Calculated properties

With r2SCAN meta-GGA, we obtain for TaNb2C3 in P-6m2 an electronic density of states near the Fermi level (within about 0.2 eV) of 0.793 states/eV per atom, a Hill shear modulus of 111.2 GPa, a Young's modulus (Voigt–Reuss–Hill average) of 295.4 GPa, a stiffness matrix element C11 of 495.6 GPa, a stiffness matrix element C12 of 172.9 GPa and a stiffness matrix element C13 of 134.3 GPa.